Simulation summary

| Crystal | System | Functional | Remark | Hirshfeld charge of the Sb atom (in the fourth atomic layer (between the dimer rows)) [e] | Hirshfeld charge of the Sb atom (in the sixth atomic layer) [e] | Hirshfeld charge of the Sb atom (in the ninth atomic layer) [e] |
|---|---|---|---|---|---|---|
| clean Si(001)-2×1, with its top layer of P | neutral Sb atom on Si's site, 2.36 nm² cell | r²SCAN+rVV10 | a carrier lies partly on the slab's underside; a state is metallic, and so sensitive to the k-mesh | 0.15 | 0.14 | 0.14 |